Calculated properties

Q: What does PBE give for SiGe in P2_1/m (-2.4% biaxial strain in the (001) plane)?
A: The longest Si bond length in the first coordination shell is 2.422 Å and the out-of-plane strain normal to (001) is 1.234 %.

Q: What does PBEsol give for W2MoSi6 in C2/m (+0.75% uniaxial strain along [100])?
A: The longest Si bond length in the first coordination shell is 2.636 Å and the average strain perpendicular to the loading direction is -0.127 %.

Q: What does PBEsol give for Hf3SiO8 in Immm (-0.8% uniaxial strain along [010])?
A: The longest Si bond length in the first coordination shell is 1.915 Å and the average strain perpendicular to the loading direction is 0.099 %.

Task: estimate the r2SCAN result for PtPdSi2 in Pmn21 (+1.5% uniaxial strain along [010]).
Answer: longest Si bond length in the first coordination shell 2.845 Å and average strain perpendicular to the loading direction -0.457 %

Task: estimate the PBEsol result for Ge4Si in Imma (-1.5% biaxial strain in the (001) plane).
Answer: longest Si bond length in the first coordination shell 2.398 Å and out-of-plane strain normal to (001) 1.151 %

Q: What does PBE give for Zr2TiSiO8 in Cmmm (-2% uniaxial strain along [100])?
A: The longest Si bond length in the first coordination shell is 1.869 Å and the average strain perpendicular to the loading direction is 0.449 %.

Task: estimate the PBE result for WGeSiO6 in P2 (-2% biaxial strain in the (001) plane).
Answer: longest Si bond length in the first coordination shell 1.637 Å and out-of-plane strain normal to (001) 1.493 %

Q: What does PBE give for RuNiGeSi in Pm (-2% biaxial strain in the (001) plane)?
A: The longest Si bond length in the first coordination shell is 2.670 Å and the out-of-plane strain normal to (001) is 1.822 %.

Q: What does PBEsol give for GeSi5N8 in Pm (+1.6% biaxial strain in the (001) plane)?
A: The longest Si bond length in the first coordination shell is 1.776 Å and the out-of-plane strain normal to (001) is -1.207 %.

Q: What does PBEsol give for LuScSi2O7 in C2 (-0.8% biaxial strain in the (010) plane)?
A: The longest Si bond length in the first coordination shell is 1.641 Å and the out-of-plane strain normal to (010) is 0.883 %.

Q: What does r2SCAN give for CuGaSiO4 in Cc (+0.5% biaxial strain in the (001) plane)?
A: The longest Si bond length in the first coordination shell is 1.691 Å and the out-of-plane strain normal to (001) is -0.325 %.

Q: What does PBEsol give for SnGe2SiO8 in Cmmm (-1.5% uniaxial strain along [100])?
A: The longest Si bond length in the first coordination shell is 1.875 Å and the average strain perpendicular to the loading direction is 0.198 %.